HfZrSe2Te2 (space group Pm, no. 6) by MVS -> theoretical smallest direct gap 0.308 eV
Zr4CrZn3 (space group P4/mmm), (110) surface, 6.9 Å film by HISS (remark: doubtful) -> work function 4.1 eV
YVOSe2 (space group C2/m, no. 12), neutral Se vacancy (3-fold site), 30-site supercell by PBEsol+DMFT -> largest lasting moment of a d shell in the paramagnet 2.694 μB, largest instantaneous moment of a d shell 2.882 μB
SrMgBiI (space group R-3m, no. 166), sheet, 1L nanosheet by HISS -> electron affinity 3.4 eV
Ti4ZnN2 (space group Cmcm, no. 63), neutral O at an interstitial site, 42-atom supercell, referenced to the pure elements by r2SCAN -> formation energy -3.2 eV
EuPd3 (space group Pm-3m, no. 221) by PBEsol+SOC -> density of states within about 0.2 eV of the Fermi level 2.419 states/eV per atom, largest spin moment on one atom 6.230 μB, largest orbital moment on one atom, in size 0.938 μB
Fe5B2Si (space group I4/mcm), Mg substituting for Si, 1 in 4 by HISS (remark: doubtful: the cells may be in different spin or electronic states, so their differences needn't come from the stated change) -> density of states within about 0.4 eV of the Fermi level 0.217 states/eV per atom, spin polarisation near the Fermi level -14.93 %, net spin moment of the cell 51.33 μB, largest spin moment on one atom 2.930 μB
Ti12In3Sn (space group Pmmm, no. 47), Cd replacing In (site 1 of 2), 1-in-6 replacement by r2SCAN -> lattice constant a 5.225 Å, lattice constant b 5.230 Å, lattice constant c 10.46 Å, mean distance from the doped site to its 12 nearest neighbours 2.909 Å, change in volume per atom -0.297 %
V3Ga2N (space group P4132) by PBEsol+DMFT -> largest lasting moment of a d shell in the paramagnet 0.233 μB, largest instantaneous moment of a d shell 1.843 μB
BaAsF (001) (space group Cmcm, no. 63), t_film = 6.5 Å by PBEsol -> work function 3.3 eV
AgInHfS3 (010) (space group Cmcm, no. 63), t_film = 7.5 Å by PBEsol -> surface energy 0.3 J/m²
Au4GeBi2 (space group P21/m, no. 11) by HSE06 -> density of states within about 0.4 eV of the Fermi level 0.339 states/eV per atom